{"formula": "orthorhombic BaCu3O4", "sg": "Cmmm", "xc": "r2SCAN meta-GGA", "specific heat at constant volume at 298 K [kJ/(kg K)]": 0.423}
{"formula": "trigonal SrZrTeO6", "sg": "P-31c", "xc": "r2SCAN meta-GGA", "specific heat at constant volume at 298 K [kJ/(kg K)]": 0.420}
{"formula": "tetragonal AgAlSiTe4", "sg": "I-4", "xc": "r2SCAN+rVV10", "specific heat at constant volume at 298 K [kJ/(kg K)]": 0.242}
{"formula": "trigonal BaCu2SnS4 (CBTS)", "sg": "P3_121", "xc": "r2SCAN meta-GGA", "specific heat at constant volume at 298 K [kJ/(kg K)]": 0.363}
{"formula": "rhombohedral TlBiTe2 (thallium bismuth telluride)", "sg": "R-3m", "xc": "r2SCAN+rVV10", "specific heat at constant volume at 298 K [kJ/(kg K)]": 0.148}
{"formula": "orthorhombic Na3AlP2", "sg": "Ibam", "xc": "r2SCAN meta-GGA", "specific heat at constant volume at 298 K [kJ/(kg K)]": 0.864}
{"formula": "monoclinic K3Ho(PO4)2", "sg": "P2_1/m", "xc": "r2SCAN meta-GGA", "specific heat at constant volume at 298 K [kJ/(kg K)]": 0.534}
{"formula": "trigonal MgRhF6", "sg": "P312", "xc": "r2SCAN meta-GGA", "specific heat at constant volume at 298 K [kJ/(kg K)]": 0.672}
{"formula": "YN", "sg": "P63/mmc", "xc": "r2SCAN meta-GGA", "specific heat at constant volume at 298 K [kJ/(kg K)]": 0.394}
{"formula": "orthorhombic LaYTe3", "sg": "Cmcm", "xc": "r2SCAN+rVV10", "specific heat at constant volume at 298 K [kJ/(kg K)]": 0.199}
{"formula": "La2MnTiS6", "sg": "P21/c", "xc": "r2SCAN meta-GGA", "specific heat at constant volume at 298 K [kJ/(kg K)]": 0.403}
{"formula": "tetragonal CaAgTeF", "sg": "P4/nmm", "xc": "r2SCAN meta-GGA", "specific heat at constant volume at 298 K [kJ/(kg K)]": 0.322}
{"formula": "orthorhombic CuRhSiS4", "sg": "Imma", "xc": "r2SCAN meta-GGA", "specific heat at constant volume at 298 K [kJ/(kg K)]": 0.461}
{"formula": "CuAl5Se8", "sg": "P-42m", "xc": "r2SCAN meta-GGA", "specific heat at constant volume at 298 K [kJ/(kg K)]": 0.381}
{"formula": "tetragonal Cu2MgGeTe4", "sg": "I-42m", "xc": "r2SCAN+rVV10", "specific heat at constant volume at 298 K [kJ/(kg K)]": 0.260}
{"formula": "MgV2O6", "sg": "C2/c", "xc": "r2SCAN meta-GGA", "specific heat at constant volume at 298 K [kJ/(kg K)]": 0.723}
{"formula": "orthorhombic YO(NO3) (yttrium oxynitrate)", "sg": "Pcca", "xc": "r2SCAN+rVV10", "specific heat at constant volume at 298 K [kJ/(kg K)]": 0.589}
{"formula": "Sr4As2Te", "sg": "Fd-3m", "xc": "r2SCAN+rVV10", "specific heat at constant volume at 298 K [kJ/(kg K)]": 0.271}
{"formula": "monoclinic NiCrO4·H2O", "sg": "C2/c", "xc": "r2SCAN+U", "specific heat at constant volume at 298 K [kJ/(kg K)]": 0.712}
{"formula": "monoclinic Cs5TlCl6", "sg": "C2/m", "xc": "r2SCAN+rVV10", "specific heat at constant volume at 298 K [kJ/(kg K)]": 0.272}
{"formula": "beta-yttrium disilicate", "sg": "C2/m", "xc": "r2SCAN meta-GGA", "specific heat at constant volume at 298 K [kJ/(kg K)]": 0.541}
{"formula": "monoclinic Rb2Ni(SO4)2·6H2O", "sg": "P2_1/c", "xc": "r2SCAN+U", "specific heat at constant volume at 298 K [kJ/(kg K)]": 0.775}
{"formula": "tetragonal Li8N2Se", "sg": "I4_1md", "xc": "r2SCAN meta-GGA", "specific heat at constant volume at 298 K [kJ/(kg K)]": 1.27}
{"formula": "cotunnite-type calcium hydride", "xc": "r2SCAN meta-GGA", "specific heat at constant volume at 298 K [kJ/(kg K)]": 0.895}